Computed values

1. As1 Au4 In2 Sb1 [I4/mmm, no. 139]: r²SCAN volume per atom 22 A^3/atom
2. Cu1 Mg1 Zr1 [P4/nmm, no. 129]: PBEsol (remark: without LO-TO splitting) highest-frequency Γ mode without LO–TO splitting 259 1/cm
3. Ag3 Au1 [Pmm2, no. 25]: AM05 (remark: doubtful) DOS within ~0.2 eV of EF 0.305 states/eV per atom, average band velocity magnitude at EF 10.85 10⁵ m/s
4. Au1 Bi1 Te1 [C2/c, no. 15]: r²SCAN (remark: doubtful: the gap is so narrow that the bands may be inverted) average electron effective mass 0.22 m0
5. C1 F1 N1 [Pmmn, no. 59]: HSE06+D3 volume per atom 18 A^3/atom
6. tetragonal CHN, P = 2 GPa: HSE06+D3 lowest q = 0 optical phonon frequency ν_opt (minus sign if imaginary) 250.3 1/cm
7. Al1 Co1 Cr3 Se8 Zn1 [R3m, no. 160]: r²SCAN (remark: not the ground state) max. atomic spin moment ms 3.162 Bohr magnetons
8. PtPdSn4 [P4/mmm]: PBEsol+DMFT calculated energy gap 0.0 eV